Calculated properties

| compound | space group | method | ionisation energy of a free-standing layer [eV] | work function difference ΔΦ between the two faces of a free-standing layer [eV] | calculated bandgap difference ΔE_g (isolated layer minus bulk crystal) [eV] | 2D magnetization M_2D of a freestanding layer [μB per nm²] | E_exf [meV/Å^2] |
|---|---|---|---|---|---|---|---|
| LiSn2As2 | R-3m, #166 | rev-vdW-DF2 | 4.83 | 0.00 | 0.00 | 0 | 57.3 |